DFT results

- Sr$_2$FeCuO$_6$ (R$\bar{3}$): HSE06 (remark: doubtful) cell volume per atom 11.1 Å^3/atom
- Na$_2$BaSrSb$_2$ (P$\bar{4}$m2): PBEsol theoretical energy band gap 1.16 eV
- Nb$_2$WB$_6$ (R$\bar{3}$m): r2SCAN (remark: without LO-TO splitting) highest optical phonon frequency at Γ 840 cm-1
- KRbAl$_2$O$_4$ (I$\bar{4}$): HSE06 theoretical energy band gap 5.68 eV
- Cd2SnGeP4 (I-4): optB88-vdW (remark: doubtful: it includes the strain energy of another functional's geometry) E$_f$ -0.07 eV per atom
- YRhC$_2$ (Amm2): PBEsol+DMFT highest long-lived on-site d-electron moment in the paramagnetic (PM) phase 0.000 μB, max. d-shell μ$_{inst}$ 1.249 μB, quasiparticle mass enhancement factor m*/m$_b$ 1.046
- Pt5Pd (Cmmm): MACE-MPA-0 (machine-learned potential) polycrystalline shear modulus in the Voigt-Reuss-Hill approximation 54.68 GPa, modulus of elasticity (Hill average) 152.2 GPa, Voigt-Reuss-Hill Poisson ratio ν$_{VRH}$ 0.392, longitudinal sound velocity v$_l$ (polycrystalline) 4.005 km s⁻¹, polycrystalline transverse sound velocity 1.688 km s⁻¹, Debye temperature (elastic) 227.4 K
- Ga$_5$P$_2$As$_3$ (I$\bar{4}$m2): r2SCAN (remark: doubtful) wavenumber of the lowest-lying optical phonon at the Brillouin zone centre (negative if imaginary) 67.05 cm-1
- H$_2$HgNCl (Pmma), under uniaxial strain of +1% in the [010] direction: rVV10 cell volume per atom 15.5 Å^3/atom
- BaCu$_2$S$_2$ (I4$_1$/amd): r²SCAN+D3(BJ) (remark: without LO-TO splitting) highest optical phonon frequency at Γ 397 cm-1
- Pt$_2$SSe (P$\bar{4}$m2), under uniaxial strain of -2% in the [110] direction: PBEsol elastic strain energy 0.872 meV atom⁻¹, σ (uniaxial, tension positive) -0.631 GPa
- Pb2WO5 (C2/c): r2SCAN polycrystalline shear modulus in the Voigt-Reuss-Hill approximation 30.70 GPa, modulus of elasticity (Hill average) 81.70 GPa, maximum zone-centre vibrational frequency of the computational cell 873.3 cm-1, Voigt-Reuss-Hill Poisson ratio ν$_{VRH}$ 0.331, longitudinal sound velocity v$_l$ (polycrystalline) 3.595 km s⁻¹, polycrystalline transverse sound velocity 1.808 km s⁻¹